## tetragonal Sn3Pd4ScBa2 (P-4m2, No. 115), neutral Sc-on-Sn antisite defect (5-fold site), 30-atom supercell, referenced to the pure elements
PBEsol results
formation enthalpy: 0.68 eV